DFT results

When 2H-WSe2 (P6_3/mmc, No. 194) (+2.25% (0001) biaxial strain, out-of-plane dimension fixed) is calculated with PET-OMat-S+D3(BJ) (machine-learned potential), the energy relative to the unstrained cell is 13.94 meV/atom and the mean in-plane stress, positive in tension is 4.745 GPa.
When Sc2 Se2 Te1 (Immm, No. 71) (2 GPa) is calculated with LAK, the volume is 27.1 Å³ per atom.
When K2 Li1 Na1 S1 Se1 (Pmm2, No. 25) is calculated with r2SCAN+SOC, the volume is 25.3 Å³ per atom.
When Br6 Cs2 Mn1 Pb1 (P-3m1, No. 164) is calculated with HSE06, the largest spin moment on one atom is 4.675 μB.
We ran HSE06 on Cu2 Rh1 (P-3m1, No. 164) (remark: without LO-TO splitting) and found that its top optical phonon is 235 cm⁻¹.
We ran r²SCAN on Au1 Cu1 Pt2 (I4/mmm, No. 139) and found that its resistivity times mean free path, ρλ (in the basal plane) is 8.555 10⁻¹⁶ Ω m² and its resistivity times mean free path, ρλ (along c) is 10.21 10⁻¹⁶ Ω m².
We ran LDA on Ca1 O6 Ta2 (P-31m, No. 162) and found that its lowest optical phonon at the zone centre (negative if imaginary) is -29.16 cm⁻¹.
We ran r²SCAN on ordered CdS0.2Se0.8 (I-4, No. 82) and found that its volume is 28.1 Å³ per atom.
We ran r²SCAN on Cu1 Ga1 Mg1 Pd1 (F-43m, No. 216) (same cell size and shape as MgPdCuSi) and found that its mean distance to the nearest neighbour is 2.617 Å and its mean distance from the Ga site to its 8 nearest neighbours is 2.617 Å.
We ran LDA on Pb1 Se1 (P2_1/m, No. 11) (1.5 GPa) (remark: without LO-TO splitting) and found that its top optical phonon is 162 cm⁻¹.
We ran vdW-DF-cx on Co1 Mo2 P1 (Amm2, No. 38) and found that its theoretical band gap is 0.00 eV.
When K1 S1 Se1 Tl1 (I2_12_12_1, No. 24) is calculated with MACE-MPA-0 (machine-learned potential), the energy of formation is -0.62 eV per atom.
We ran HSE06 on Au1 Cl6 Cs1 (R-3, No. 148) and found that its theoretical band gap is 2.35 eV.
When Ca1 Cs2 F2 H2 (I4/mmm, No. 139) is calculated with LDA, the hole mass (harmonic mean over directions) is 1.140 m_e.
When half-Heusler TiIrAs is calculated with PET-OMAD-S (machine-learned potential), the bulk modulus is 154 GPa.
When Be4 Na1 Sb3 (R-3m, No. 166) is calculated with HSE06 (remark: doubtful: it includes the strain energy of another functional's geometry), the energy of formation is 0.07 eV per atom.